DFT results

| formula | space group | system | functional | remark | result |
|---|---|---|---|---|---|
| Ta2Mo5 | R-3m | (11-26) surface | r2SCAN | - | workfunction 3.79 eV |
| ordered AlAs0.875P0.125 | F-43m, cubic | - | HSE06 | - | magnetic moment per atom 0.00 μ_B/atom |
| La3O3Se | C2/m, monoclinic | - | r2SCAN | - | K0 79 GPa |
| antiperovskite Ca3PbO | - | - | RPBE | +3.58 eV on another face | RPBE ΔE_ads(*C) 3.85 eV |
| γ-In2Se3 | P61, hexagonal | - | HSE06 | - | magnetic moment per atom 0.00 μ_B/atom |
| MgHgZn2S4 | I-42m, tetragonal | - | r2SCAN | - | E_f -0.94 eV atom⁻¹ |
| CdAl2SnAs4 | I-42m, tetragonal | - | HSE06+D3 | - | magnetic moment per atom 0.00 μ_B/atom |
| CePt3B | P4mm, tetragonal | - | r2SCAN | - | volume per atom 16.4 Å3/atom |
| D019 ZrNi3 | P63/mmc, hexagonal | - | PBEsol | - | rigidity modulus 79 GPa; Young modulus 208 GPa |
| CaHfPt | P4/nmm | - | r2SCAN | - | K0 74 GPa |
| Ag3TaS4 | P-43m | - | r2SCAN+rVV10 | - | lowest energy change on exchanging the positions of two dissimilar atoms 3.22 eV |
| Ca2Ag5Zn5 | Pmmm, orthorhombic | - | r2SCAN | - | E_f -0.23 eV atom⁻¹ |
| Zr2GeTe | P63/mmc, hexagonal | - | r2SCAN+rVV10 | - | E_f -0.79 eV atom⁻¹ |
| HfReSi | P-62m | - | r2SCAN | - | rigidity modulus 148 GPa; Young modulus 366 GPa |
| CaMnSe2 | R-3m, rhombohedral | - | r2SCAN+rVV10 | - | rigidity modulus 36 GPa; Young modulus 91 GPa |
| GaGeO3 | P-31m, trigonal | - | r2SCAN | - | volume per atom 12.4 Å3/atom |
| Ba2Y2O5 | C2/m, monoclinic | H interstitial defect (H_i) | r2SCAN | - | ΔV on adding one H atom 3.5 Å³; change in total magnetic moment of the cell on adding one H atom 0.00 μ_B |
| Ag3Ni3TeO8 | C2/m, monoclinic | - | r2SCAN | the magnetic order is undecided | magnetic moment per atom 0.08 μ_B/atom |
| Pr2VO4(AsO4) | I-4m2 | - | r2SCAN | 4f moments left out | magnetic moment per atom 0.00 μ_B/atom |
| CuGaOSe | P21/c, monoclinic | - | r2SCAN | - | K0 42 GPa |
| W2Al(110) surface | P42/mnm, tetragonal | - | r2SCAN | - | surface energy 2.69 J/m² |
| Sc2Zr3Ge4 | P21/c, monoclinic | - | PBEsol | - | D_calc 6.30 g/cm3; energy above the convex hull of competing phases 21 meV per atom; total DOS at the Fermi energy 0.64 per eV per atom |
| Bi4O4Se3 | Amm2, orthorhombic | - | r2SCAN+rVV10 | - | elongation of the equilibrium crystal habit 1.03 |
| BaPdIn2Si(112) surface | I4mm, tetragonal | - | RPBE | - | RPBE ΔE_ads(*H) -0.54 eV; RPBE adsorption energy of OH -0.90 eV; energy of adsorption of H minus that of OH using the Hammer–Hansen–Nørskov revised PBE (RPBE) functional 0.36 eV |
| La5Bi3 | P63/mcm, hexagonal | - | r2SCAN | the magnetic order is undecided | highest magnetic moment on any atom 0.31 μ_B; magnetisation μ0M 0.07 T; absolute DOS spin polarization at EF 19 %; E(lowest non-FM order) − E(FM) 1 meV per magnetic atom |
| calcite-type GaBO3 | R-3c | - | r2SCAN, averaged at 300 K, over all directions | - | ⟨mh*⟩ 2.40 m_0 |
| Tb2PtZn(10-1) surface | P21/m, monoclinic | - | r2SCAN | - | workfunction 3.13 eV |
| Mn5Co6Ge | P-3m1, trigonal | - | r2SCAN | - | D_calc 8.46 g/cm3; energy above the convex hull of competing phases 46 meV per atom; cohesive energy of the solid 4.20 eV atom⁻¹; total DOS at the Fermi energy 0.56 per eV per atom |
| TmRuZn(210) surface | Pnma, orthorhombic | slab: large | r2SCAN | - | r2SCAN Ead(H2O) -0.91 eV; r2SCAN Ead(NH3) -1.06 eV; r2SCAN adsorption energy difference (H2O minus NH3) 0.149 eV |
| La11Ga20SbO48 | F222 | - | HSE06 | - | magnetic moment per atom 0.00 μ_B/atom |
| Ti2TcIr | Fm-3m | (210) surface | r2SCAN+rVV10 | - | surface energy 3.51 J/m² |
| CsSmCdTe3(010) surface | Cmcm, orthorhombic | - | HSE06, as a correction to r2SCAN+rVV10 | 4f levels left out | ionization energy (HSE06) 3.13 eV; HSE06 electron affinity of the most stable surface 1.14 eV |